First-principles data

RbTcF6 (Fm-3m), +3% biaxial strain in the (110) plane | PET-OMat-S (machine-learned potential) | strain energy: 2.559 meV/atom | mean in-plane stress (negative in compression): 0.502 GPa
CdMgSSe (R3m), +1.5% biaxial strain in the (0001) plane, other dimensions held | PET-OMat-S+D3(BJ) (machine-learned potential) | strain energy: 4.247 meV/atom | mean in-plane stress (negative in compression): 1.732 GPa
WZ AlAs, -3.6% uniaxial deformation along [0001] | DFT-r2SCAN | strain energy: 14.21 meV/atom | uniaxial stress (tension positive): -5.507 GPa
SnTaNbO6 (Cm, no. 8), (001) biaxial strain, ε = -1% | SevenNet-l3i5 (machine-learned potential) | strain energy: 1.712 meV/atom | mean in-plane stress (negative in compression): -1.820 GPa
diamond cubic Sn, (001) biaxial strain, ε = +2.4% | MACE-MPA-0 (machine-learned potential) | strain energy: 4.962 meV/atom | mean in-plane stress (negative in compression): 0.893 GPa
Sc3Al2N5 (R-3m, no. 166), +3% (0001) biaxial strain, out-of-plane dimension fixed | r2SCAN-L | strain energy: 29.72 meV/atom | mean in-plane stress (negative in compression): 15.53 GPa
Bi2Ti4O11 (C2/m, no. 12), +1% uniaxial deformation along [010] | DFT-r2SCAN | strain energy: 0.934 meV/atom | uniaxial stress (tension positive): 2.461 GPa
spinel TiS2, (110) biaxial strain, ε = -1.5% | DFT-r2SCAN | strain energy: 3.259 meV/atom | mean in-plane stress (negative in compression): -1.825 GPa
Cu2ZnI4 (I-42m, no. 121), +2% uniaxial deformation along [100] | r2SCAN+D3(BJ)-ATM | strain energy: 0.824 meV/atom | uniaxial stress (tension positive): 0.440 GPa
Mg4Zn2S4TeSe (Cm, no. 8), +1.5% shear, axes [001] and [010] | DFT-r2SCAN | strain energy: 0.304 meV/atom | shear stress component: 0.274 GPa
Ge3Si (P-4m2), +1.5% uniaxial strain along [001] | r2SCAN-L | strain energy: 3.143 meV/atom | uniaxial stress (tension positive): 1.632 GPa
TiAs2S6 (R3, no. 146), +1.5% (0001) biaxial strain, out-of-plane dimension fixed | rVV10 | strain energy: 2.495 meV/atom | mean in-plane stress (negative in compression): 1.073 GPa
Na3Ag2AuF6 (C2/m, no. 12), (001) biaxial strain, ε = +0.8% | DFT-r2SCAN | strain energy: 0.336 meV/atom | mean in-plane stress (negative in compression): 0.436 GPa
chalcopyrite AgInSe2 (I-42d, no. 122), -3% uniaxial deformation along [110] | r2SCAN+D4 | strain energy: 3.063 meV/atom | uniaxial stress (tension positive): -1.157 GPa
Mg2SO (Cmmm), +5.4% shear strain between [010] and [100] | DFT-r2SCAN | strain energy: 2.448 meV/atom | shear stress component: 0.846 GPa
In3Al2As3Sb2 (R3m), +3% biaxial strain in the (10-10) plane | DFT-r2SCAN | strain energy: 16.54 meV/atom | mean in-plane stress (negative in compression): 2.993 GPa